r2SCAN ΔSCF on r2SCAN+rVV10 geometries gives a surface O atom (bonded to 3 Hf, and to Hf of the adsorbate; 2.1 Å below the adsorbate-free surface's top heavy atom) beside the adsorbed product of the step O-H* + (O)2Hf(NMe2)2* → (O)3Hf(NMe2)* + HNMe2 (earlier: Hf(NMe2)4 binds at O-H and loses NMe2 as HNMe2, then the grafted group loses NMe2 as HNMe2 to another O-H) on hydroxylated monoclinic HfO2(-111) surface (2.3 terminal OH/nm², 2.3 bridging OH/nm²) (coverage 0.76 per nm²) (remark: its lab check passed, but had no case like this; the product may have lower forms) a binding energy E_b of the oxygen 1s level with respect to the vacuum level of the surface without adsorbates (calibrated to one measured line) of 534.76 eV, a ΔE_B(O 1s) relative to the substrate line of -0.45 eV, an O 1s core-level shift excluding final-state screening, relative to the same line of the substrate of -0.46 eV and a final-state relaxation term in BE(O 1s) − BE(substrate O 1s) of 0.01 eV.
HSE06 ΔSCF on r2SCAN+rVV10 geometries predicts that an O atom (in C5H2F6O2; bonded to H and C; donating an H bond to O) of reacted hexafluoroacetylacetone (enol) (turned into C6H5F6O2 (with CH3 from the slab, on Si)) on α-cristobalite SiO2(101) with 2.4 OSiMe3 and 2.4 OH per nm² (coverage 0.61 per nm²) (remark: its lab check passed, but had no case like this; one of several forms of this termination; other products may be lower) has a binding energy E_b of the oxygen 1s level with respect to the vacuum level of the surface without adsorbates (calibrated to one measured line) of 538.27 eV and a ΔE_B(O 1s) relative to the substrate line of 1.04 eV.
PBEsol ΔSCF on r2SCAN+rVV10 geometries gives a surface O atom (bonded to H and 2 Al, and to Zr of the adsorbate; donating an H bond to O; 0.1 Å above the adsorbate-free surface's top heavy atom) beside intact adsorbed Zr(NMe2)4 on hydroxylated α-Al2O3(0001), with 15.3 bridging OH per nm² (coverage 0.73 per nm²) (remark: its lab check passed, but had no case like this) a binding energy E_b of the oxygen 1s level with respect to the vacuum level of the surface without adsorbates (calibrated to one measured line) of 535.66 eV and a ΔE_B(O 1s) relative to the substrate line of 1.31 eV.